Computed values

Task: estimate the PBE result for ScAgC2 [P4/nmm, No. 129] (at a pressure of 6 GPa).
Answer: unit-cell parameter a 3.564 Å, cell parameter along the c axis 7.818 Å, calculated density 5.913 g/cm³, average nearest-neighbor distance 1.794 Å, shortest Ag nearest-neighbour distance 2.385 Å and maximum first-shell bond length around silver 2.520 Å